DFT results

| formula | space group | method | result |
|---|---|---|---|
| InGa2AlO6 | C2/c | hybrid DFT (HSE06) | calculated minimum direct energy gap 3.92 eV; ρ 5.69 g cm⁻³; formation energy ΔEcp relative to the most competing phases 39 meV atom⁻¹ |
| CuMgV2O7 | Cc | hybrid DFT (HSE06) | calculated minimum direct energy gap 3.79 eV |